Ag11CuSn3Sb (Pmm2), neutral Sb-on-Sn antisite (next to 11 Ag and 1 Cu), 32-atom cell, from the pure elements by BEEF-vdW (remark: doubtful: it includes the strain energy of another functional's geometry) -> defect formation energy 0.19 eV
VPt4Ni3 (I4/mmm), H_i^{×} defect, 32-atom supercell, referenced to the pure elements by HSE06 (remark: doubtful: it includes the strain energy of another functional's geometry) -> defect formation energy 0.40 eV